{"formula": "BaHfTe4", "sg": "C2/m", "xc": "DFT-HSE06", "calculated bandgap [eV]": 0.00}